At the HISS level, Ta5Pd in P4/mmm, no. 123 shows a calculated electronic band gap of 0.00 eV.
At the HSEsol level, the CaHf4Zn5 (110) surface in P4/mmm, no. 123 (d_slab = 4.7 Å) shows a workfunction of 3.87 eV.
At the DFT-LDA level, Ca2Pt4NiGe3 in P-4m2, no. 115 shows a N(E) within ~0.4 eV of EF of 0.624 states/eV per atom.
According to vdW-DF-cx, the Y_{Rh}^0 defect in Y2RhSi2 in C2/m, no. 12 (30-atom supercell, referenced to the pure elements) (remark: doubtful: it includes the strain energy of another functional's geometry) has a defect formation energy of 2.57 eV.
According to mBJ, NiSnO3 in R3c, no. 161 has a largest atomic spin magnetic moment of 1.774 μ_B.
At the DFT (PBEsol) level, MgZrTiO5 in Cmc2_1, no. 36 shows a G_VRH of 63.81 GPa, a Hill-averaged Young's modulus of 167.9 GPa and a ν_VRH of 0.315.
According to HSE06+D3(BJ), the V_{Se}^0 defect (site 4 of 5) in ordered Sn0.6Ge0.4Se2 in P-1, no. 2 (30-atom supercell, referenced to the pure elements) (remark: doubtful: it includes the strain energy of another functional's geometry) has a defect formation energy of 1.79 eV.
According to DD-RSH-CAM, BaLa2O4 in Cmcm, no. 63 has a calculated largest Eg near the Fermi energy of 5.253 eV and a calculated gap between the highest occupied and lowest unoccupied levels of 5.253 eV.
At the PBEsol+SOC level, NbRh in P4/mmm, no. 123 shows a N(E) within ~0.4 eV of EF of 0.859 states/eV per atom.
According to HSE06 hybrid DFT, the RhPt4 (0001) surface in R-3m, no. 166 (d_slab = 11.2 Å) has a N(E) within ~0.2 eV of EF of 0.964 states/eV per atom.
At the r2SCAN meta-GGA level, Fe substituting for Ge in α-GeTe in R3m (12.5% Fe) shows a length of lattice vector a of 4.162 Å, a c lattice constant of 10.79 Å, an average distance from the impurity site to the 6 nearest atoms of 2.920 Å and a volume change per atom of -3.775 %.
At the DFT-LDA level, a neutral F vacancy (next to 1 Li, 1 Na and 2 Y) in NaLiY2F8 in Cmcm (24-atom cell) shows a total spin moment per cell of 1 μ_B and a largest atomic spin magnetic moment of 0.358 μ_B.
According to vdW-DF-C09, the Zn_{Ga} defect in ScAuGa in P-62m, no. 189 (Zn doping level: 11.1%) has a N(E) within ~0.4 eV of EF of 0.376 states/eV per atom.
At the HSE06 hybrid DFT level, Hg substituting for Ga in Cr3GaN in R-3m (1 in 7) shows a substitution energy E_sub of 1.46 eV.
According to DFT (PBEsol), CaCo2Si2N in I4/mmm, no. 139 has a mean atomic volume of 13.4 Å³ per atom.
At the HISS level, the PdF4 (100) surface in Fdd2, no. 43 (d_slab = 6.9 Å) shows a CBM depth below vacuum of 8.80 eV.
At the PET-OMat-S+D3(BJ) (machine-learned potential) level, Li4Si2TeSe4S in Cm, no. 8 shows a mean atomic volume of 22.4 Å³ per atom.
According to r2SCAN meta-GGA, the SrZn2InGa (100) surface in Imm2, no. 44 (d_slab = 8.7 Å) has a mean distance to the closest neighbouring atom of 2.743 Å, an extent of the slab's atomic coordinates along the surface normal of 6.991 Å and a shortest interatomic distance of 2.517 Å.
At the DFT (PBEsol) level, the MgGa2SiAs4 (100) surface in I-42m, no. 121 (d_slab = 11.5 Å) shows a workfunction of 4.25 eV.
At the DFT-LDA level, the InNiBi (110) surface in F-43m, no. 216 (d_slab = 9.0 Å) shows a specific surface energy of 0.84 J/m².
At the r2SCAN meta-GGA level, the W_{i}^0 defect in SrW4O12 in Im-3m, no. 229 (calculated in a cell of 34 atoms) (remark: doubtful: the cell's symmetry or starting geometry may have kept it from a lower structure) shows a N(E) within ~0.4 eV of EF of 0.326 states/eV per atom.
According to optB86b-vdW, the SnGeBi2Se5 (010) surface in Cm, no. 8 (d_slab = 5.8 Å) has an ionization energy of 4.92 eV.
According to rVV10, the V_{W}^0 defect (site 1 of 2) in TaW2MoSe8 in Cm, no. 8 (24-atom supercell, referenced to the pure elements) has a defect formation energy of 3.87 eV.
At the DFT (PBEsol) level, the Cd_{Pd} defect in SrMgPdGe2 in I-4m2, no. 119 (on 1 of 5 sublattice sites) shows a substitution energy E_sub of 0.64 eV.
At the GW (G₀W₀@r2SCAN) level, CuMnGaS3 in P1, no. 1 shows a calculated electronic band gap of 1.38 eV.
According to r2SCAN meta-GGA, GaAl2AsSb2 in I-4m2 has an electron effective mass m* of 0.10 m0.
At the rVV10 level, a sheet of SnGeTe2 in Pmc21 (1 layer) (remark: doubtful) shows a CBM depth below vacuum of 3.41 eV.
According to WC, the ordered In0.6Al0.4Sb (11-20) surface in R3m, no. 160 (d_slab = 6.8 Å) has a CBM depth below vacuum of 4.44 eV.
According to HSE12s, the W2P3 (001) surface in C2/m, no. 12 (d_slab = 7.6 Å) has a calculated electronic band gap of 0.00 eV.
According to mBEEF, the V_{Fe}^0 defect in Mg2Fe3P in R-3m, no. 166 (24-atom supercell, referenced to the pure elements) (remark: not the ground state; doubtful: it includes the strain energy of another functional's geometry) has a defect formation energy of 1.12 eV.
At the r2SCAN meta-GGA level, the K_{Nb} defect in ferroelectric LiNbO3 (K doping level: 12.5%) shows a length of lattice vector a of 5.209 Å, a c lattice constant of 14.03 Å, an average distance from the impurity site to the 6 nearest atoms of 2.495 Å and a volume change per atom of 3.896 %.
At the PET-OMat-S (machine-learned potential) level, cubic perovskite SrFeO3 in Pm-3m, no. 221 shows a mean atomic volume of 11.9 Å³ per atom.